According to DFT (PBEsol), YNbSi (space group P4/nmm) has a mean density of states in a window of roughly ±0.2 eV centred on E_F of 1.029 states/eV per atom, an elastic constant C11 of 123.2 GPa, an elastic constant C12 of 139.3 GPa, an elastic constant C13 of 68.73 GPa, an elastic constant C33 of 191.4 GPa and an elastic constant C44 of 65.46 GPa.

According to HSE06 hybrid DFT, CsRb2Au3SbAs (space group R3m) has a V/N of 33.8 Å³ per atom.

At the r2SCAN meta-GGA level, the (001) surface of LaPdIn2 (space group Cmcm) (11.2 Å film) shows a surface energy σ of 1.07 J/m2.

At the DFT (PBEsol) level, a neutral Fe vacancy in Sr2FeO3 (space group Immm) (30-atom cell) (remark: doubtful: the cell isn't fully relaxed) shows a mean density of states in a window of roughly ±0.4 eV centred on E_F of 0.278 states/eV per atom, an electron spin polarization in an energy window around E_F of -64.78 %, a total magnetization of the cell of 11.24 μB and a maximum spin magnetic moment on a single atom of 2.337 μB.

At the rVV10 level, WMoSSe2Te (space group P3m1) shows a theoretical occupied-unoccupied gap of 0.000 eV.

According to r2SCAN-L, Mg2ScCd (space group I4/mmm) has a V/N of 21.5 Å³ per atom.

According to HSE06+D3, an atomically thin sheet of Sb2AsSe2 (space group C2/m) (2 layers) has a mean nearest-neighbour (NN) spacing of 2.544 Å, a geometric thickness (center to center of the outermost atoms) of 8.272 Å and an average interlayer spacing of 5.511 Å.

At the DFT (PBEsol) level, Pb4SnS3Se2 (space group Cm) shows a lowest optical phonon frequency at Γ (imaginary shown as negative) of 41.01 cm^-1.

At the r2SCAN meta-GGA level, the (0 0 1) facet of vanadium monoboride (VB) (space group Pnma) (8.5 Å film) shows a workfunction of 4.32 eV.

According to optPBE-vdW, a neutral Ti vacancy (VTi) in TiWRu3Co3 (space group P4mm) (32-atom cell, from the pure elements) (remark: doubtful: it includes the strain energy of another functional's geometry) has a ΔE_f of 3.63 eV.

According to MS1, the Mg5Rh4Pd(1 1 0) surface (space group P4/mmm) (4.4 Å film) has a workfunction of 3.77 eV.

At the rVV10 level, a sheet of UNI (space group P4/nmm) (2 layers) shows a total magnetic moment per atom of 0.67 Bohr magnetons per atom.

At the r2SCAN+SOC level, the half-Heusler MgPdSb(1 1 0) surface (space group F-43m) (6.6 Å film) shows a workfunction of 4.36 eV.

At the r2SCAN+D3(BJ) level, the (110) surface of Al2SiSe (space group I-42d) (4.0 Å film) shows an EA of 3.81 eV.

At the r2SCAN+rVV10 level, the (001) surface of Fe3Ni2 (space group Pmna) (11.3 Å film) shows a workfunction of 4.64 eV.

According to BLYP, Se substituting for Te (site 1 of 3) in MgCd5Te6 (space group P-4m2) (1 in 12) (remark: doubtful: it includes the strain energy of another functional's geometry) has an energy of substitution of -0.35 eV.